First-principles data

pristine (111) facet of Ir, ordered monolayer of the phosphonic acid C11H26NO3P (R-PO(OH)2 → RPO3H* + ½ H2, R = 11-aminoundecyl), packing density 3.93 molecules/nm², 1 per supercell; optB88-vdW on rev-vdW-DF2 geometries (remark: not checked against measurements; noisy by about 0.05 eV); bare-surface work function Φ_0 5.77 eV
pristine (111) facet of Rh, ordered monolayer of the carboxylic acid C3H6O2 (R-COOH → RCOO* + ½ H2, R = ethyl), packing density 4.02 molecules/nm², 1 per supercell; optB88-vdW on rev-vdW-DF2 geometries (remark: not checked against measurements; noisy by about 0.05 eV); bare-surface work function Φ_0 5.46 eV